First-principles data

According to DD-RSH-CAM, K2NiF4-type dicalcium silicate (#139) has a calculated direct band gap of 8.969 eV.